Computed values

When Al2 Hf1 O6 Pb1 in P4/mmm (6 GPa) is calculated with GGA-PBE, the CBM effective mass is 0.52 m_e.